{"compound": "AgZn2GaO4", "space_group": "I-42m", "system": "at 16 GPa", "method": "HSE06", "length of lattice vector a [Å]": 4.970, "c [Å]": 7.295, "density ρ [g cm⁻³]": 6.862, "average nearest-neighbor distance ⟨d_NN⟩ [Å]": 1.900, "shortest O nearest-neighbour distance [Å]": 1.807, "maximum first-shell O–neighbour separation r_max [Å]": 1.948}
{"compound": "Al2PtCo3Ru2", "space_group": "Pmmm", "method": "r2SCAN", "density ρ [g cm⁻³]": 10.51, "average nearest-neighbor distance ⟨d_NN⟩ [Å]": 2.528, "length of lattice vector a [Å]": 3.626, "lattice constant b [Å]": 3.777, "c [Å]": 7.244, "average of the 12 shortest interatomic distances from the Ru site [Å]": 2.599}